Simulation summary

formula & space group & theory & E$_f$ [eV atom⁻¹] \\
\hline
tetragonal Mn$_{11}$Cu$_2$Ga$_7$ & P4/mmm & r2SCAN meta-GGA & -0.17 \\
orthorhombic LiCrTiO$_4$ & Imma & r2SCAN+U & -2.80 \\